{"compound": "wurtzite CdS", "space_group": "P63mc", "system": "-0.5% uniaxial strain along [1-100]", "measured": "unstrained CdS (P63mc): electron mass = 0.204 m_e", "method": "DFT (PBEsol)", "mean electron effective mass [electron masses]": 0.12}
{"compound": "neptunium trichloride", "space_group": "P63/m", "measured": "a = 7.42, c = 4.282 Å (hexagonal), density = 5.58 g/cm³ (given as specific gravity)", "method": "DFT (PBEsol)", "lattice constant a [Å]": 7.283, "lattice constant c [Å]": 4.194, "density [g/cm³]": 5.920, "mean distance to the nearest neighbour [Å]": 2.849, "shortest distance from Cl to its first shell of neighbours [Å]": 2.849, "longest distance from Cl to its first shell of neighbours [Å]": 2.869}
{"compound": "Cr2MoAg12", "space_group": "I4/m", "method": "DFT-LDA", "net magnetic moment [μB per atom]": 0.53}
{"compound": "Al4GaInSb2As4", "space_group": "C2/m", "method": "DFT (PBEsol)", "volume [Å³ per atom]": 20.8}
{"compound": "SmRbO2", "space_group": "R-3m", "system": "+0.75% uniaxial strain along [0001]", "method": "DFT (PBEsol)", "mean transverse strain [%]": -0.123}
{"compound": "Cs2NaSbF6", "space_group": "Fm-3m", "method": "HSE06 hybrid DFT", "onset of strong absorption (10 per μm) [eV]": 5.617, "reflectance at 589 nm [%]": 5.064, "refractive index at 589 nm": 1.581, "extinction coefficient at 589 nm": 0.000, "refractive index at 193 nm": 0.559, "extinction coefficient at 193 nm": 1.443}
{"compound": "Mo2Ti2CN", "space_group": "Imm2", "system": "-4.5% biaxial strain in the (100) plane", "method": "optB88-vdW", "density of states within about 0.2 eV of the Fermi level [states/eV per atom]": 0.739, "energy relative to the unstrained cell [meV/atom]": 49.66, "mean in-plane stress, positive in tension [GPa]": -16.81}
{"compound": "InAu4Ca5", "space_group": "P4/mmm", "method": "DFT (PBEsol)", "formation energy [eV per atom]": -0.69}
{"compound": "ordered SrPtSi0.5Ge2.5", "space_group": "Amm2", "method": "DFT (PBEsol)", "volume [Å³ per atom]": 19.9}
{"compound": "Pd2ZrSc3", "space_group": "P4/mmm", "method": "PBEsol+DMFT", "largest lasting moment of a d shell in the paramagnet [μB]": 0.012, "largest instantaneous moment of a d shell [μB]": 0.733, "mass enhancement of the quasiparticles": 1.003}
{"compound": "Ge2Te5", "space_group": "C2/m", "method": "M11", "remark": "doubtful", "computed smallest direct gap [eV]": 3.768}
{"compound": "Ba3Sn2O7", "space_group": "Cmmm", "system": "-0.8% biaxial strain in the (100) plane", "method": "DFT (PBEsol)", "energy relative to the unstrained cell [meV/atom]": 1.030, "mean in-plane stress, positive in tension [GPa]": -1.060}
{"compound": "MnFePd3Ni3", "space_group": "C2/m", "method": "TASK", "net magnetic moment [μB per atom]": 1.30}
{"compound": "wolframite-type zinc tungstate", "method": "GAM", "mean electron effective mass [electron masses]": 1.48}
{"compound": "LaNaK2F6", "space_group": "P4/mcc", "method": "r2SCAN meta-GGA", "energy relative to the I4/m order [meV/atom]": 56.85}
{"compound": "ordered Ti0.5Zr0.5SSe", "space_group": "P-3m1", "method": "rev-vdW-DF2", "bulk modulus [GPa]": 38}
{"compound": "ZrInN2", "space_group": "P4/mmm", "method": "HSE06 hybrid DFT", "computed band gap [eV]": 0.00}
{"compound": "ordered MgSe0.5S0.5", "space_group": "P-4m2", "system": "-2% uniaxial strain along [100]", "method": "PBEsol+D3(BJ)", "volume [Å³ per atom]": 23.4}
{"compound": "CoCuNi6", "space_group": "P4/mmm", "method": "MACE-MPA-0 (machine-learned potential)", "lowest optical phonon at the zone centre (negative if imaginary) [cm⁻¹]": 143.1}
{"compound": "MnK2GeF6", "space_group": "R-3", "system": "+2% biaxial strain in the (0001) plane, other dimensions held", "method": "r2SCAN meta-GGA", "net magnetic moment [μB per atom]": 0.50}
{"compound": "WTa2SiC4", "space_group": "P3m1", "method": "PET-OMAD-S (machine-learned potential)", "volume [Å³ per atom]": 12.7}
{"compound": "ordered W0.5Mo0.5O3", "space_group": "P4/mmm", "system": "at 2.5 GPa", "method": "r2SCAN meta-GGA", "change in volume [%]": -1.005}
{"compound": "tin(IV) sulfide", "space_group": "R-3m", "system": "on the lattice of SnSe2", "method": "rev-vdW-DF2", "elastic constant C33 [GPa]": 4.01, "elastic constant C44 [GPa]": 5.01, "Poisson's ratio (Hill average)": 0.135}
{"compound": "InRhCe", "space_group": "P-62m", "system": "+1.5% biaxial strain in the (0001) plane, other dimensions held", "method": "SOGGA11", "density of states within about 0.2 eV of the Fermi level [states/eV per atom]": 1.571, "energy relative to the unstrained cell [meV/atom]": 4.350, "mean in-plane stress, positive in tension [GPa]": 2.777}